* a-SiO2 slab with 4.1 surface OH per nm², reaction [C8H11O2Si]* + Ru(tmm)(CO)3 → [C8H11O2Si]Ru(tmm)(CO)2* + CO (Ru(tmm)(CO)3 = tricarbonyl(trimethylenemethane)ruthenium) at a full inhibitor layer of trimethoxy(phenyl)silane (bound by SiPh(OMe)3 + H* → SiC8H11O2* + CH4O; 2.1 per nm²), A = 1.45 nm², P = 10 Pa: transition-state theory on ωB97M-V//r²SCAN+rVV10 (remark: not checked against measurements; an unconfirmed saddle; one patch of a glass that a learned potential made; the slab has a lower form; with estimated vibrations) Arrhenius activation energy referenced to the adsorbed state at 250 °C 1.61 eV, log10 of the first-order rate constant for reaction of the adsorbed species, in s⁻¹, at 250 °C -3.6, log10 of the rate constant of the reverse reaction in s⁻¹ at 250 °C 9.4, log10 of the reactive sticking coefficient at 250 °C -15.2